{"compound": "H-passivated Si(100)-2×1 with each dimer atom bonded to one H", "system": "reaction Si-H* + HfCpCl3 → Si-HfCl3* + CpH (HfCpCl3 = trichloro(cyclopentadienyl)hafnium), supercell area of 1.18 nm²", "method": "optB88-vdW//r2SCAN+rVV10", "remark": "not checked against measurements", "reaction energy with the products still adsorbed, referenced to the separated reactants [eV]": 0.80, "overall reaction energy, separated reactants to separated products [eV]": 1.26, "ΔE_des (gaseous product) [eV]": 0.47}
{"compound": "polar orthorhombic HfO₂", "space_group": "No. 29", "system": "C-for-O substitution (C_{O}), ground-state configuration in each charge state", "method": "HSE06", "remark": "not checked against measurements", "formation energy change ΔE_form at the VBM for defect charge -2 and a -1.5% hydrostatic change in cell volume [meV]": 180, "formation energy change ΔE_form at the VBM for defect charge -2 and a +1.5% hydrostatic change in cell volume [meV]": -165, "formation enthalpy change of the defect in charge state -2 with -2% equibiaxial strain in the (001) plane, Fermi energy at the valence-band edge [meV]": 215, "formation enthalpy change of the defect in charge state -2 with +2% equibiaxial strain in the (001) plane, Fermi energy at the valence-band edge [meV]": -224, "formation energy relative to the unstrained crystal at -1% strain under [100] uniaxial stress, charge -2, Fermi energy at the valence band edge [meV]": -7, "formation energy relative to the unstrained crystal at +1% strain under [100] uniaxial stress, charge -2, Fermi energy at the valence band edge [meV]": 8}
{"compound": "oxygen-deficient Bi-doped rutile TiO₂ (2 Ti-site Bi and 1 O vacancy in 8 f.u.)", "system": "lowest-energy config. found, stress = 0, SG Cm, ideal rutile axes, a ≤ b", "method": "r2SCAN+rVV10", "remark": "not checked against measurements", "cell length a [Å]": 4.808, "lattice constant b [Å]": 4.808, "c-axis lattice constant [Å]": 3.056, "formula-unit volume [Å³]": 35.18, "maximum lattice angle deviation from 90° [°]": 4.8}
{"compound": "the aqueous conversion of [Ce(OH)2(H2O)5]⁺ (capped octahedral, doublet) to [Ce(OH)2(H2O)5]⁺ (capped trigonal prismatic, doublet)", "method": "ωB97M-V/SMD//B3LYP-D4 with 12 explicit outer waters and a learned potential's vibrations", "remark": "not checked against measurements; unsure by about 10 kJ/mol", "ΔG° at 25 °C [kJ mol⁻¹]": 2.0}
{"compound": "the reaction O2* → 2 O* on Ru(0001) precovered with 1.9 (EtCp) per nm²", "system": "1.59 nm² cell", "method": "harmonic transition-state theory on r2SCAN+rVV10//rev-vdW-DF2", "remark": "the same calculation in rev-vdW-DF2 missed its lab check on clean surfaces' barriers; any barrier to entering the layer is left out; no saddle, as the path falls straight to the products", "log10 of the unblocked reaction probability per gas-surface encounter at 300 °C (no blocking by the layer)": 0.0}
{"compound": "oxygen-deficient Al-doped rutile TiO₂ (2 Ti-site Al and 1 O vacancy in 16 f.u.)", "system": "lowest-energy arrangement considered, (101) film with in-plane lattice parameters fixed to those of IrO₂, SG P1, axes as in ideal rutile", "method": "PBEsol", "remark": "the same calculation in r2SCAN+rVV10 missed its lab check; the rutile cell can't hold a distortion that may lower it; functionals give different space groups; for one orientation of the dopants; the cell is polar, so this may be a frozen ferroelectric's response; r2SCAN+rVV10 missed a lab check of how strain shifts anatase's soft mode; undoped rutile TiO2 comes out much too soft", "soft phonon frequency for polarization along a [cm-1]": 76, "soft-mode wavenumber along b [cm-1]": 76, "frequency of the soft mode polarized along c [cm-1]": 50, "soft-mode fraction of the ionic dielectric tensor component ε_ion,aa": 0.51, "soft-mode fraction of the ionic dielectric constant along b": 0.40, "relative contribution of the soft mode to the lattice dielectric constant along c": 0.80}
{"compound": "initially clean Cu(100) after adsorption of 11.8 N atoms per nm²", "system": "reaction NH3(g) → N(surface) + 3/2 H2(g), cell area 1.01 nm²", "method": "r2SCAN+rVV10", "remark": "this method missed its lab check; the slab may be too thin", "mean differential reaction energy over the range from zero to this coverage [eV]": 1.56}
{"compound": "isolated neutral Be–Sr atom pair", "system": "lowest electronic state found, relative to the separated-atom limit", "method": "scalar-relativistic Hartree-Fock", "remark": "not checked against measurements", "pair potential V(r) at r = 0.1 Å [eV]": 10500.2, "pair potential V(r) at r = 0.125 Å [eV]": 7260.1, "pair potential V(r) at r = 0.15 Å [eV]": 5247.0, "pair potential V(r) at r = 0.2 Å [eV]": 3031.1, "pair potential V(r) at r = 0.25 Å [eV]": 1951.3, "pair potential V(r) at r = 0.3 Å [eV]": 1353.3}